Q: What does r2SCAN+rVV10 give for the reaction SnH2* → SnH* + H* (decomposition of an adsorbed fragment; the group's H moves to a surface Si atom that is two bonds from its site) bridging the two atoms of one dimer (Si and Si) on otherwise clean pseudomorphic Si0.5Ge0.5(001)-2×1 on Si (−2.0% in-plane strain) (periodic surface cell, 2.36 nm²) (remark: one random arrangement of the alloy)?
A: The zero-point correction to the activation barrier is -0.07 eV and the zero-point correction to the reaction energy is 0.03 eV.

Q: What does r2SCAN+rVV10 give for the etch step (*O)3Si(OH) + HF(g) → (*O)2SiF(OH) + *OH (HF breaking the Si-O back bond, with a neighbouring group of the surface as the proton's relay) on α-quartz SiO2(10-10) with 7.6 vicinal silanols per 100 Å² (supercell cross-section 1.31 nm²)?
A: The zero-point correction to the activation barrier (from the adsorbed state) is -0.05 eV, the zero-point correction to the transition-state energy (relative to the separated reactants) is 0.03 eV, the zero-point correction to the adsorption energy before reaction is 0.08 eV and the zero-point correction to the reaction energy (from the separated reactants to the product) is 0.08 eV.

Task: estimate the r2SCAN+rVV10 result for the etch step (*Si)(*SiH)2Si(OCH3) + HF(g) → (*Si)(*SiH)SiF(OCH3) + *SiH2 (HF breaking the Si-Si chain bond) on H-terminated Si(110) (one H per surface Si atom) (supercell cross-section 1.25 nm²).
Answer: zero-point correction to the activation barrier (from the adsorbed state) -0.15 eV, zero-point correction to the transition-state energy (relative to the separated reactants) -0.07 eV, zero-point correction to the adsorption energy before reaction 0.08 eV and zero-point correction to the reaction energy (from the separated reactants to the product) 0.04 eV

Q: What does r2SCAN+rVV10 give for the reaction O-H* + InMe3 → O-InMe2* + CH4 (first ligand exchange) on hydroxylated monoclinic ZrO2(001), with 7.5 bridging OH per nm² (1.07 nm² cell)?
A: The zero-point correction to the activation barrier (from the adsorbed state) is -0.12 eV, the zero-point correction to the transition-state energy (relative to the separated reactants) is -0.06 eV, the zero-point correction to the adsorption energy before reaction is 0.06 eV and the zero-point correction to the reaction energy (from the separated reactants to the separated products) is 0.03 eV.